First-principles data

silicon on the aluminum sublattice at the (113)[1-10] symmetric tilt CSL boundary (Σ = 11) in the L1_2 phase of Al3Sc, replacing aluminum 2.5 Å from the grain-boundary plane, one solute atom for every 1.11 nm² / r2SCAN meta-GGA (remark: not checked against measurements) / segregation energy from substitutional solution in the Al3Sc bulk (negative when the solute is bound) -0.16 eV